Calculations on C₈H₄N₄O₂Pb [C222₁, orthorhombic] with HSE06 hybrid DFT yield a calculated band gap of 4.57 eV.

With r2SCAN meta-GGA, we obtain for ZrCuNaTeSe₂ [Cmcm, orthorhombic] a calculated band gap of 0.00 eV.

Calculations on Zn₂La₅N₂ [Ima2, orthorhombic] with r²SCAN+rVV10 yield a calculated band gap of 0.00 eV.

With r2SCAN meta-GGA, we obtain for Rb2TlZn2F7 [I4/mmm] a calculated band gap of 4.69 eV.

Calculations on MnCuS₄ [P2₁/c, monoclinic] with HSE06 hybrid DFT yield a calculated band gap of 0.00 eV.

Calculations on CuCrZrS4 [Cm] with HSE06 hybrid DFT yield a calculated band gap of 1.37 eV.

Calculations on KOsCl2F6 [Pmmn] with HSE06 hybrid DFT yield a calculated band gap of 3.70 eV.

With HSE06 hybrid DFT, we obtain for Ta₇Li₃O₁₉ [P6₃/m, hexagonal] a calculated band gap of 4.43 eV.

Calculations on In₄Ba₅Sb₆ [Pmmn, orthorhombic] with r²SCAN+rVV10 yield a calculated band gap of 0.56 eV.

Calculations on ZnKRb₂Cl₅ [I4/mcm, tetragonal] with HSE06 hybrid DFT yield a calculated band gap of 5.75 eV.

Calculations on C12H6F6N2O [C2/c] with HSE06 hybrid DFT yield a calculated band gap of 4.58 eV.

With HSE06 hybrid DFT, we obtain for BeEuRbF₆ [P2₁/m, monoclinic] a calculated band gap of 5.40 eV.

With r²SCAN+U, we obtain for TlPuBr5 [C2/c] a calculated band gap of 0.99 eV.

Calculations on RuMnBa₂O₆ [I4/mmm, tetragonal] with HSE06 hybrid DFT yield a calculated band gap of 1.17 eV.

Calculations on RhGeRuO₆ [P4₂nm, tetragonal] with HSE06 hybrid DFT yield a calculated band gap of 1.13 eV.

Calculations on Fe2Cr3O12 [P-1] with HSE06 hybrid DFT yield a calculated band gap of 3.12 eV.